Simulation summary

Formula	Space group	System	Theory	Remark	Result
C40 VSi2	-	-	r2SCAN + Boltzmann transport	this method missed its lab check	electrical resistivity due to phonon scattering at 295 K, current along a 69.7 μΩ-cm; ρ_c(295 K), phonon-limited 33.3 μΩ-cm; average electrical resistivity over crystal directions at 295 K, phonon scattering only 51.1 μΩ-cm
CsCl-type ScPt	-	-	RPBE + Boltzmann transport with electron-phonon scattering	the same calculation in r2SCAN missed its lab check; the lattice has imaginary phonons at 295 K in one or more functionals; the phonons aren't converged	phonon-limited electrical resistivity at 295 K 18.7 μΩ-cm; phonon-limited electron mean free path at 295 K, calculated as ρλ divided by the phonon-limited resistivity 4.14 nm
PtCu3	Pm-3m	-	r2SCAN + Boltzmann transport	this method missed its lab check	phonon-limited electrical resistivity at 295 K 3.14 μΩ-cm; phonon-limited electrical resistivity at 373 K 4.01 μΩ-cm; phonon-limited electrical resistivity at 673 K 7.25 μΩ-cm
Heusler Cu2ScAl	-	-	r2SCAN + Boltzmann transport with electron-phonon scattering	this method missed its lab check	phonon-limited electrical resistivity at 295 K 13.3 μΩ-cm; phonon-limited electron mean free path at 295 K, calculated as ρλ divided by the phonon-limited resistivity 9.34 nm
NiAs-type CuSn	-	-	PBEsol + Boltzmann transport	the same calculation in r2SCAN missed its lab check	electrical resistivity due to phonon scattering at 295 K, current along a 4.91 μΩ-cm; ρ_c(295 K), phonon-limited 6.57 μΩ-cm; average electrical resistivity over crystal directions at 295 K, phonon scattering only 5.36 μΩ-cm
LiRhAl2	Fm-3m	-	RPBE + Boltzmann transport with electron-phonon scattering	the same calculation in r2SCAN missed its lab check	phonon-limited electrical resistivity at 295 K 9.25 μΩ-cm; phonon-limited electron mean free path at 295 K, calculated as ρλ divided by the phonon-limited resistivity 9.27 nm
Ni3Sn	Pmmn	with the a axis shorter than b	PBEsol + Boltzmann transport	the same calculation in r2SCAN missed its lab check	electrical resistivity due to phonon scattering at 295 K, current along a 6.49 μΩ-cm; electrical resistivity due to phonon scattering at 295 K, current along b 8.97 μΩ-cm; ρ_c(295 K), phonon-limited 7.20 μΩ-cm; average electrical resistivity over crystal directions at 295 K, phonon scattering only 7.42 μΩ-cm
fcc Cs	-	-	r2SCAN + Boltzmann transport with electron-phonon scattering	-	phonon-limited electrical resistivity at 295 K 6.50 μΩ-cm; phonon-limited electron mean free path at 295 K, calculated as ρλ divided by the phonon-limited resistivity 48.6 nm